cubic (H3O)SbF6 in I213 by HSE06 hybrid DFT -> calculated minimum direct band gap 7.64 eV, calculated band gap including spin-orbit coupling 7.45 eV, calculated direct band gap with SOC 7.64 eV
trigonal W3MoTe2Se6 in P3m1 by r2SCAN shifted to the HSE06 gap with spin–orbit coupling -> n_∞ 3.66, ε_∞ 13.4, real part of the complex refractive index at 589 nm 4.28, optical birefringence (λ → ∞) 0.763, birefringence (λ = 589 nm) 1.141, E_onset (direct absorption, α = 1/μm) 1.27 eV
TmWO4Cl in P-1 by HSE06 hybrid DFT (remark: 4f levels left out) -> calculated VBM–CBM gap 4.73 eV
Sc4SnAsTe2 in P2/m by r2SCAN meta-GGA -> stiffness matrix element C44 54.9 GPa, stiffness matrix element C55 53.9 GPa, stiffness matrix element C66 45.0 GPa, stiffness matrix element C15 -15.8 GPa, stiffness matrix element C25 15.8 GPa, stiffness matrix element C35 0.1 GPa